Simulation summary

VASP (PBEsol, Makov-Payne) run on VO3 (threefold site) adjacent to Sr in HfO2 with Δμ(O) = −3 eV finished: thermal ionisation energy of the first trapped electron = 0.977 eV, relaxation energy of the first added electron = 0.970 eV, U_eff = 0.812 eV, Eb = 1.79 eV